Simulation summary

CsUF7 (Pmmn) by r2SCAN → formation energy from the elements -3.46 eV/atom
Y2GeCl2 (P-3m1) by HSEsol → formation energy from the elements -1.86 eV/atom
chalcopyrite ZnSiP2 by PBE → formation energy from the elements -0.34 eV/atom [measured: formation enthalpy = -123.9 kJ/mol]
KLi4BaSb3 (P4/mmm) by r²SCAN+rVV10 → formation energy from the elements -0.79 eV/atom